DFT results

PBEsol on r2SCAN+rVV10 geometries run on a shorted capacitor of polar (Pca21) Hf0.5Zr0.5O2 (001) between Ti-ended TiN(111) electrodes, 8 cation planes thick, ordered alloy, rock-salt TiN strained to fit the film, abrupt single-domain model, polarization counted from cubic fluorite, with 1/2 O added for each outermost cation at its top interface (remark: not checked against measurements; electrons in the film probably pin an interface's barrier) finished: change in mean electron barrier of both interfaces on polarization reversal (P_up − P_down) = 0.08 eV
rev-vdW-DF2 run on pristine Ir(111), ordered monolayer of the thiol C6H5F9S (R-SH → RS* + ½ H2, R = 1H,1H,2H,2H-perfluorohexyl), surface density 2.24 molecules per nm², 1 in each cell finished: number of gauche defects in the chains = 0 per cell, average number of bonds anchoring the adsorbate to the surface = 3 per molecule, mean molecule–substrate sulfur–iridium bond distance = 2.55 Å
r2SCAN meta-GGA run on InP in F-43m, Fe on In's site at the P core of the 90° Shockley partial, Burgers vector 1/6⟨112⟩, line along ⟨110⟩, glide plane (111), core structure: glide set, with the double-period reconstruction, one defect per 16.7 Å of line (remark: this method missed its lab check in Si; includes the potential of a charged line, which depends on the cell) finished: defect–dislocation interaction energy at defect charge q = -1, with attraction counted as positive = 0.52 eV
r2SCAN with half a core hole run on amorphous gallium zinc oxide with an atomic Ga:Zn ratio of 1:5, O atom (neighbours Ga at 1.84 Å (which has 4 O), Zn at 1.87 Å (3 O), Zn at 1.94 Å (4 O); 2.41 Å from the defect) at an O vacancy (charge +2; the missing O was bonded to 1 Ga and 3 Zn; nearest metals Zn at 2.1 Å, Zn at 2.2 Å, Zn at 2.3 Å, Ga at 2.4 Å and Zn at 3.5 Å) (remark: such values missed their lab check; a learned potential made the glass; includes a lasting rearrangement of the glass) finished: O K-edge NEXAFS onset shift referenced to the same atom without the defect = -0.32 eV, E_centroid(with defect) − E_centroid(without defect) for the same atom's O K-edge absorption = 0.04 eV
r2SCAN+rVV10 run on freestanding rutile-type SnO2 (P42/mnm) nanosheet with (101) faces and a thickness of 3 cation layers, clean slab (remark: not checked against measurements) finished: separation of cation layers 1 and 2 (layer 1 outermost, mean of the two faces) = 2.620 Å
PBEsol on HSE06 geometries run on MgO in Fm-3m, Na on Mg's site next to Ti on Mg's site, charge 0, spin 1/2, about Cs symmetry, nucleus: Ti with 6 O at 1.98 to 2.12 Å, part of the defect and with the most spin (remark: not checked against measurements) finished: e²qQ/h of ⁴⁷Ti = 32.2 MHz
optB88-vdW on rev-vdW-DF2 geometries run on pristine Ta(110), ordered monolayer of the thiol C12H23F3S (R-SH → RS* + ½ H2, R = 12,12,12-trifluorododecyl), surface density 4.35 molecules per nm², 1 in each cell (remark: not checked against measurements; noisy by about 0.05 eV) finished: Φ_bare = 4.99 eV
transition-state theory on PBEsol with r2SCAN+rVV10's prefactor run on single aluminum adatom at an A-type step, with its square microfacet, on Mg(0001) (remark: the same calculation in r2SCAN+rVV10 missed its lab check on barriers; the adatom is metastable, as it's lower once it enters or rearranges the surface) finished: hopping rate per path for step descent at 25 °C = 200000 s⁻¹, hopping rate per path for step descent at 100 °C = 5e+06 s⁻¹, hopping rate per path for step descent at 250 °C = 2e+08 s⁻¹, hopping rate per path for step descent at 400 °C = 1.5e+09 s⁻¹
HSE06 ΔSCF on r2SCAN geometries run on baddeleyite (ZrO2), Y–Ta defect pair (Y_Zr–Ta_Zr), charge 0, atom: Ta with 7 O at 1.91 to 2.22 Å, part of the defect (remark: such values missed their lab check, which had only other elements; the frozen core may make Ta's shifts 10 to 20% too large) finished: Ta 4f core-level shift with respect to Ta_Zr in the +1 charge state = -0.26 eV
HSE06 hybrid DFT run on Ge dangling bond with three Ge back-bonds in the near-interface region of Ge(001) covered by SiO2, distance from interface 1 into the Ge: 0.7 Å (remark: one site in one model; one charge is only metastable; this method failed its lab check on Si and SiC) finished: (0/-1) charge transition level above the VBM of amorphous SiO2 = 3.34 eV, depth of the (0/-1) defect level below the conduction band edge of amorphous SiO2 = 4.13 eV
ωB97X-D3(BJ) run on the gas-phase ligand exchange Ir(acac)(CO)2 + TiCl4 → IrCl(CO)2 + Ti(acac)Cl3, acac: acetylacetonate finished: singlet TS entropy with respect to the isolated reactants (step 1 of 2, 298 K, 1 bar) = -176.5 J/(mol K), ZPE correction to the TS enthalpy relative to the isolated reactants (singlet surface, step 1 of 2) = 0.0 kJ mol⁻¹
PBEsol on r2SCAN geometries run on NiAl in Pm-3m, Cd migration by the vacancy mechanism, on Al's site, paired with a vacancy of Al (remark: the same calculation in r2SCAN missed its lab check; an upper bound) finished: activation energy of diffusion at a fixed vacancy concentration = 1.89 eV
r2SCAN meta-GGA run on MoSi2 in I4/mmm, cleavage through a sheet of P on Si sites in the (001) plane, C11b-type structure, P coverage 2.44 nm⁻² (1 per 4 in-plane primitive cells), neutral supercell, cut across a 1.33 Å interplanar gap, both faces Si-terminated (remark: not checked against measurements) finished: rigid ΔW_sep per P atom (doped minus pure crystal) = -1.11 eV, maximum traction under rigid separation = 34.1 GPa, change in peak cohesive stress (σ_max − σ_max,pure)/σ_max,pure = -3.7 %
r2SCAN meta-GGA run on amorphous indium gallium oxide with an atomic In:Ga ratio of 3:1, O atom (neighbours In at 2.08 Å (which has 5 O), In at 2.12 Å (5 O), In at 2.12 Å (5 O); 2.68 Å from the defect) at an O vacancy (charge +2; the missing O was bonded to 3 In; nearest metals In at 2.4 Å, In at 2.6 Å, In at 2.8 Å, In at 2.8 Å and Ga at 2.9 Å) (remark: not checked against measurements; a learned potential made the glass; without the cell's charged background, about 0.2 eV higher per unit of positive charge; with the core hole its sign may differ) finished: initial-state ΔBE(O 1s) vs. the O mean in the defect-free film = 0.18 eV, O 1s binding energy shift without final-state effects, relative to the same atom in the absence of the defect = 0.47 eV
r2SCAN meta-GGA run on an extra Pd atom in amorphous TiB2, relaxed from the largest voids, mean over sites (remark: a learned potential made the glass) finished: Bader partial charge of palladium at rest, not at the saddle point = -0.39 e, atoms-in-molecules (AIM) volume of Pd at its stable site = 16.1 Å³, Pd magmom, relaxed site = 0 μB, relaxed NN distance around Pd = 2.16 Å
r2SCAN meta-GGA run on amorphous indium zinc oxide with an atomic In:Zn ratio of 1:3, O atom (bonded to 2 In and 2 Zn; 2.92 Å from the defect) at interstitial H (charge +1; as a hydroxyl; nearest metals Zn at 2.2 Å, Zn at 2.3 Å, Zn at 2.5 Å, Zn at 2.7 Å and Zn at 2.7 Å) (remark: such values missed their lab check; a learned potential made the glass) finished: C_Q (e²qQ/h) of ¹⁷O = 1.66 MHz, asymmetry parameter η of the electric field gradient tensor = 0.86
DD-RSH-CAM + a hydrogenic model with r2SCAN's band mass run on MgAl2O4 spinel in Fd-3m, interstitial Li (remark: a lower state may be missing; the host's gap may be too wide; this method missed its lab check) finished: ε(0/+1) − E_v = 9.15 eV, donor ionization energy (0/+1) = 0.08 eV
r2SCAN meta-GGA run on amorphous In-Ga-Zn oxide (In:Ga:Zn = 5:1:6), O atom (bonded to 1 In and 2 Zn; 2.65 Å from the defect) at an O vacancy holding one H (charge -1; as H on metal; the missing O was bonded to 2 In and 1 Ga; nearest metals Ga at 1.6 Å, In at 1.7 Å, In at 2.4 Å, Zn at 3.3 Å and Zn at 3.7 Å) (remark: such values missed their lab check; a learned potential made the glass; it may ionize in a larger cell; metals trap two of the electrons, and in HSE06 such forms are almost never as stable as charge +1) finished: C_Q (e²qQ/h) of ¹⁷O = 3.86 MHz, asymmetry parameter η of the electric field gradient tensor = 0.54
transition-state theory on HSE06-D3(BJ)//r2SCAN+rVV10 run on H-covered InN(0001), reaction SiH2Cl2(g) + H* → SiH2Cl* + HCl(g) (exchange with a surface group; the molecule's Cl atom bonds to the surface group's H atom, and the rest of the molecule stays on the surface) at a surface In atom, H on three top atoms in four, 1.30 nm² cell (remark: not checked against measurements; other bonds change too; the products lie above the transition state) finished: log10 of the number of barrier crossings per second per free site from the gas at 1 Torr, 400 °C = 1.8, log10 of the number of barrier crossings per second per free site from the gas at 1 Torr, 550 °C = 1.9, log10 of the number of barrier crossings per second per free site from the gas at 1 Torr, 700 °C = 1.9
r2SCAN+rVV10 run on hydroxyl-terminated β-Ga2O3(010), 5.8 terminal OH and 5.8 bridging OH per nm², reaction O-InMe(dmp)* + H2O → O-In(OH)(dmp)* + CH4 (co-reactant's ligand exchange; following O-H* + InMe2(dmp) → O-InMe(dmp)* + CH4; the grafted In is bonded to two OH of the surface; dmp = 3-dimethylaminopropyl), periodic surface cell, 1.37 nm² finished: lower bound on ν_imag at the transition state = 1079 cm^-1
DD-r2SCAN run on B4 ZnO, As atom occupying an O lattice site, net magnetization 1 μB (q = +2), 2 μB (q = +1), metastable geometry for q = +2 (remark: one charge is never the lowest (negative U); a lower electronic state was found; such values missed their lab check) finished: E_rel (q = +2, from the q = +1 geometry) = 0.59 eV, Huang–Rhys factor in charge state +2, starting from the geometry of charge state +1 = 22, effective phonon energy ħΩ in charge state +2, along the +2/+1 configuration coordinate = 19 meV, E_rel (q = +1, from the q = +2 geometry) = 0.70 eV, Huang–Rhys factor in charge state +1, starting from the geometry of charge state +2 = 24, effective phonon energy ħΩ in charge state +1, along the +2/+1 configuration coordinate = 23 meV
RPBE//rev-vdW-DF2 run on CH3CH(CH3)OH* → CH3CH(CH3)O* + H* on Mo(110) precovered with 10.7 CO/nm², cell cross-section 1.12 nm^2 (remark: it binds differently on the clean surface) finished: transition-state energy relative to that on the clean surface, both referenced to the gas phase = 2.45 eV
rev-vdW-DF2 with spin-orbit coupling run on antiparallel bilayer of H-WTe2 on GaS in AbbA CbC stacking, stacking order: bottom → top, anions: uppercase, in-plane lattices: strained to match (remark: not checked against measurements) finished: calculated band gap = 0.70 eV
r2SCAN on HSE06 geometries run on alpha-GaN, Ir atom occupying a Ga lattice site, charge -1, spin 3/2, about C3v symmetry, nucleus: Ga with 4 N at 1.93 to 1.95 Å, 6.38 Å from the atom with the most spin, mean of 6 alike finished: net spin within the atom's Voronoi cell = 0.001 electrons